[r2SCAN] CaCu6Sb4 (space group P3, #143), neutral Va_{Sb} (9-fold site), 33-atom cell, μi = μi(pure element): formation energy = 1.05 eV
[MACE-MPA-0+D3(BJ) (machine-learned potential)] HfSn2PtSe8, Sb_{Sn} (site 2 of 2) in a sheet, on 1 of 6 sublattice sites: substitution energy = 0.52 eV
[r2SCAN+rVV10] CrMnAl (space group I4mm, #107), Fe_{Cr}, on 1 of 9 sublattice sites: density of states within about 0.4 eV of the Fermi level = 0.636 states/eV per atom
[HSE06] PdNi4In (space group F-43m), Pb substituting for In, 1 in 4 (remark: doubtful: it includes the strain energy of another functional's geometry): substitution energy = 0.96 eV
[PBEsol] Ba3HfTiMnO9 (space group P3m1, #156): magnetic moment = 0.20 μB/atom
[HSE06] La3Rh9B2Ge (space group P-3m1, #164), neutral Va_{La} (site 2 of 2), periodic cell with 30 atoms: density of states within about 0.4 eV of the Fermi level = 0.530 states/eV per atom
[r2SCAN] CsSrBiBr6 (space group P312), neutral Bi-on-Br antisite, 27-atom cell: net spin moment of the cell = 2 μB, largest spin moment on one atom = 1.012 μB
[SG4] MgPt2In (space group P4/mmm, #123), Zn_{In}, on 1 of 8 sublattice sites: substitution energy = -0.18 eV
[GFN1-xTB (tight binding)] Ti4ZnN3 (space group P63/mmc): bulk modulus = 171 GPa
[PBEsol+DMFT] Ba3Ni2O6 (space group I4/mmm), (101) surface, 3.8 Å film: largest lasting moment of a d shell in the paramagnet = 1.056 μB, largest instantaneous moment of a d shell = 1.507 μB, mass enhancement of the quasiparticles = 2.882
[rMS-RPBEl] W2Pt4Ni3 (space group C2/m) (remark: doubtful: it includes the strain energy of another functional's geometry): formation energy = -0.29 eV/atom
[rev-vdW-DF2] Mg2Sc2Au2AgZn (space group P-4m2), neutral Ag-on-Au antisite (site 2 of 2), 32-atom cell, from the pure elements (remark: doubtful: it includes the strain energy of another functional's geometry): formation energy = 1.08 eV
[TM] ZrPd14Au (space group P4/mmm): density of states within about 0.4 eV of the Fermi level = 1.215 states/eV per atom
[SG4] Cs3Na5Te8 (space group Cm) (remark: doubtful: the cells may differ in a second way, such as a distortion that only some of them made, so their differences needn't come from the stated change): hole mass (harmonic mean over directions) = 0.574 m_e
[PBEsol] Pt2SSe3, P_{Se} (site 2 of 2) in a sheet, on 1 of 12 sublattice sites: calculated widest gap near the Fermi level = 0.907 eV, calculated gap between filled and empty levels = 0.000 eV
[HISS] Ca3FeN3 (001) (space group Cmcm, #63), 7.4 Å thick film: magnetic moment = 0.43 μB/atom